[optB88-vdW] calcium niobium platinum germanide (Ca2NbPt3Ge4) (P-4m2), neutral antisite platinum on the germanium sublattice (Pt_Ge) (site 2 of 3), 30-atom simulation cell: DOS near EF (about ±0.4 eV) = 0.520 states/eV per atom